DFT results

low-density amorphous InGaZnO4 (4.75 g/cm³), O atom (bonded to 1 In, 1 Ga and 1 Zn; 3.53 Å from the defect) at interstitial H (charge -1; as a hydroxyl; nearest metals Zn at 2.6 Å, Zn at 2.6 Å, In at 2.7 Å, Ga at 2.8 Å and Ga at 3.1 Å) by LAK on r2SCAN geometries (remark: such values missed their lab check; a learned potential made the glass; metals trap two of the electrons, and in HSE06 such forms are almost never as stable as charge +1; the sign means little, as η is near 1) => oxygen-17 quadrupolar coupling C_Q -4.30 MHz